{"compound": "gallium antimonide", "space_group": "F4̄3m", "system": "recoiling Ga atom, 7.57 eV transferred to an atom coordinated to 4 Sb, single event, 144 atoms per cell, 0 K, initial momentum along [0.27 -0.77 1], 48° off the direction to a bonded atom, Ga lying 4.2 Å downrange at a lateral offset of 1.1 Å", "method": "DFT-r2SCAN", "remark": "not checked against measurements", "trajectory's peak potential energy above that of the defect-free crystal [eV]": 6.58}
{"compound": "silicon carbide", "space_group": "P6₃mc", "system": "recoiling C atom, 4H polytype, PKA on one of the inequivalent sites with 4 Si nearest neighbors, 192-atom supercell at 0 K, recoil away from a bonded neighbor about 3° off that bond axis, 68° from the closest bond direction, 112° from the c axis, impact parameter 1.6 Å with the Si atom 3.2 Å ahead, single trajectory at a PKA energy of 22.6 eV", "method": "r²SCAN molecular dynamics", "excess potential energy over the defect-free crystal at t = 270.06 fs [eV]": 15.63}
{"compound": "antimony(III) telluride", "system": "recoiling Te atom, tetradymite structure, 3-fold coordinated by Sb, 140-atom supercell at 0 K, r2SCAN+rVV10 lattice constants, recoil ~3° from [0001] and 53° from a bond direction, impact parameter 2.3 Å with the Te atom 3.8 Å ahead, single trajectory at 11.9 eV recoil energy", "method": "r²SCAN molecular dynamics", "excess potential energy over the defect-free crystal at t = 7.85 fs [eV]": 0.29, "excess potential energy over the defect-free crystal at t = 10.54 fs [eV]": 0.53, "excess potential energy over the defect-free crystal at t = 16 fs [eV]": 1.19, "excess potential energy over the defect-free crystal at t = 24.58 fs [eV]": 2.43, "excess potential energy over the defect-free crystal at t = 37.08 fs [eV]": 3.71, "excess potential energy over the defect-free crystal at t = 54.73 fs [eV]": 4.17}